At the r²SCAN+U level, Cr2TaO6 (P-31m) shows a bare intraband plasma frequency ħω_p of 1.58 eV, a lowest bare plasma energy over all polarisations of 1.45 eV, a lowest plasmon energy ħω_pl of 1.11 eV, a width of the transparency window above the plasmon of 0.83 eV, a solar absorptance of an opaque sample of 80 % and a daylight transmission at 10 nm thickness of 81 %.

At the r²SCAN level, Mn(N2H4)(SO4) (Pccn) shows a Vzz(Mn) of -4.12 ×10²¹ V/m², a ηQ(Mn) of 0.22, a Mn NQCC (absolute value) of 32.9 MHz, a highest nuclear quadrupole resonance frequency of manganese of 9.77 MHz, a Vzz(N) of -9.33 ×10²¹ V/m² and a ηQ(N) of 0.99.

According to HSE06, Ag₂CuRhF₆ (#14) has a calculated bandgap of 1.46 eV.

According to r²SCAN, KBi(SO4)Cl2 (P212121) has a dE_g/dP of -82.0 meV/GPa, a calculated derivative of the band gap with respect to ln V of 1.79 eV, a calculated slope of the minimum direct gap vs. ln(V/V0) of 1.46 eV and a K of 21.8 GPa.

At the r²SCAN+rVV10 level, InIBr₂ (#2) shows an average Bader volume per In atom of 15.9 Å^3, an average Bader volume per I atom of 45.1 Å^3 and an average Bader volume per Br atom of 37.4 Å^3.

According to r²SCAN, FrLaNb₂O₇ (#123) has an E_f of -3.08 eV per atom.

According to r²SCAN, Ca₅B₃N₆ (#229) has a N_3d(EF) of Ca in states/(eV·Ca atom) of 0.58, a N_2p(EF) of B in states/(eV·B atom) of 0.26 and a N_2p(EF) of N in states/(eV·N atom) of 0.091.

At the r²SCAN level, Mg₄(CN₂)N₂ (#62) shows a ⟨q_Bader⟩(Mg) of 1.70 e, a ⟨q_Bader⟩(C) of 1.69 e and a ⟨q_Bader⟩(N) of -2.12 e.